formula; symmetry; case; method; remark; result
ZrGeSi(021) slab; Cmcm; -; r²SCAN; -; surface formation energy 1.23 J m⁻²
BaCuF4; I4/mcm; temperature: 300; Boltzmann equation in PET-OMat, on a structure that the potential relaxed and DFT didn't; without scattering by spins; "MLIP-based phonon thermal conductivity in the b direction at 300 K from Boltzmann transport theory 1.74 W/m-K; c-axis lattice thermal conductivity at 300 K from the Boltzmann transport equation with a machine-learned potential 1.39 W/m-K"
Sc₄SeS₃; Cmmm; -; r²SCAN; -; "density ρ 4.01 g/cm^3; E_hull (compound itself excluded from the hull) 32 meV atom⁻¹; cohesive energy 5.48 eV atom⁻¹; total DOS at the Fermi energy 0.46 per eV per atom"
MnAg3; Cmmm; -; r²SCAN; -; "site magnetic moment (max.) 4.35 Bohr magnetons; saturation magnetisation μ_0M_s 0.00 T; absolute DOS spin polarization at EF 0.00 %; energy gain of the FM state over the most stable alternative spin configuration -83 meV per magnetic atom"
HfNS; P-3m1; -; r2SCAN+rVV10; -; "density ρ 8.08 g/cm^3; E_hull (compound itself excluded from the hull) 192 meV atom⁻¹; cohesive energy 6.41 eV atom⁻¹"
MgGa₂Se₂Br₂; R-3m; -; r2SCAN+rVV10; -; "shear modulus G 16 GPa; E-modulus 40 GPa"
K₃Na₃Sc₂In₄O₁₂; C2/m; -; r²SCAN; -; "density ρ 4.87 g/cm^3; E_hull (compound itself excluded from the hull) 28 meV atom⁻¹; cohesive energy 4.63 eV atom⁻¹"
MgAl₂SiN₄; Cmc2₁; -; DD-RSH-CAM; -; computed DD-RSH-CAM minimum direct gap minus fundamental gap 0.01 eV